First-principles data

| formula | symmetry | system | functional | result |
|---|---|---|---|---|
| MgCa₃Sr | Pm3̄m | - | MS0 | density of states within about 0.4 eV of the Fermi level 0.968 states/eV per atom |
| Al₅Rh | I4/mcm | Ag_Rh center, 25% Ag | optB88-vdW | density of states within about 0.4 eV of the Fermi level 0.291 states/eV per atom |
| Pd₃Ir | I4/mmm | neutral V_Pd center (site 1 of 2), 32-atom cell | BEEF-vdW | density of states within about 0.4 eV of the Fermi level 1.507 states/eV per atom |
| G-phase Al₁₂Mn | - | Ta_Mn center, 1 in 4 | hybrid DFT (HSE06) | density of states within about 0.4 eV of the Fermi level 0.257 states/eV per atom |
| Ru₃HfSc₂ | P4/mmm | neutral V_Sc center, 24-atom cell | r²SCAN+SOC | density of states within about 0.4 eV of the Fermi level 0.826 states/eV per atom |
| SrCu4As2 | P42/mnm | - | hybrid DFT (HSE06) | density of states within about 0.4 eV of the Fermi level 0.141 states/eV per atom |
| AlRu₂Nb | Fm3̄m | Sn_Al center, 1 in 8 | mBEEF | density of states within about 0.4 eV of the Fermi level 0.334 states/eV per atom |
| RhTi₂ | I4/mmm | Ca_Rh center, 20% Ca | r²SCAN+D3(BJ) | density of states within about 0.4 eV of the Fermi level 0.774 states/eV per atom |
| YB6 | Pm-3m | K substituting for Y, 1 in 4 | hybrid DFT (HSE06) | density of states within about 0.4 eV of the Fermi level 0.076 states/eV per atom |
| Pd₆BaSi₄ | P6̄m2 | In_Si center (8-fold site), 1 in 12 | hybrid DFT (HSE06) | density of states within about 0.4 eV of the Fermi level 0.312 states/eV per atom |
| SnAlV₆ | Pm3̄ | In_Al center, 1 in 4 | SOGGA | density of states within about 0.4 eV of the Fermi level 1.384 states/eV per atom |
| Hf₃Te₂ | I4/mmm | Pb_Hf center (13-fold site), 1 in 15 | OFR2 | density of states within about 0.4 eV of the Fermi level 0.545 states/eV per atom |
| L12 CrPt3 | Pm-3m | Au substituting for Pt, 1 in 24 | GAM | density of states within about 0.4 eV of the Fermi level 1.226 states/eV per atom; spin polarisation near the Fermi level 53.36 %; net spin moment of the cell 22.7 μB; largest spin moment on one atom 3.099 μB |
| AgPdZrMg | F4̄3m | neutral Mg_Zr center, 32-atom cell | r²SCAN+D3(BJ) | density of states within about 0.4 eV of the Fermi level 0.589 states/eV per atom |
| InAg₆Sb | P4/mmm | neutral Inᵢ center, 32-atom cell | DFT (r2SCAN) | density of states within about 0.4 eV of the Fermi level 0.265 states/eV per atom |
| MgAg2Sn | P4/mmm | Pb substituting for Sn, 1 in 8 | vdW-DF | density of states within about 0.4 eV of the Fermi level 0.304 states/eV per atom |
| Pt₂B | P6₃/mmc | Te_B center, 1 in 8 | DFT (r2SCAN) | density of states within about 0.4 eV of the Fermi level 0.408 states/eV per atom |
| EuGe2-type BaSi₂ | - | neutral Si_Ba center, 27-atom cell | hybrid DFT (HSE06) | density of states within about 0.4 eV of the Fermi level 0.220 states/eV per atom |
| MoW₂TaSe₈ | P6̄m2 | - | DFT (LDA) | density of states within about 0.4 eV of the Fermi level 0.218 states/eV per atom |
| Mo3Ir | Pm-3n | - | DFT (LDA) | density of states within about 0.4 eV of the Fermi level 1.099 states/eV per atom |
| La8SbP3Te4 | R-3m | Se substituting for P, 1 in 6 | v2-sregTM | density of states within about 0.4 eV of the Fermi level 0.447 states/eV per atom |
| Co7Cu | R-3m | Fe substituting for Co (site 4 of 4), 14.3% Fe | SCAN+rVV10 | density of states within about 0.4 eV of the Fermi level 0.684 states/eV per atom; spin polarisation near the Fermi level -60.92 %; net spin moment of the cell 13.49 μB; largest spin moment on one atom 2.773 μB |
| AlV₃Zr₂ | R3̄m | Sn_Al center, 1 in 4 | hybrid DFT (HSE06) | density of states within about 0.4 eV of the Fermi level 1.122 states/eV per atom |
| Cu₄NiPt₃ | Amm2 | neutral Pt_Cu center (next to 7 Cu and 5 Pt), 32-atom cell | r²SCAN+rVV10 | density of states within about 0.4 eV of the Fermi level 0.768 states/eV per atom; spin polarisation near the Fermi level -29.18 %; net spin moment of the cell 3.826 μB; largest spin moment on one atom 0.758 μB |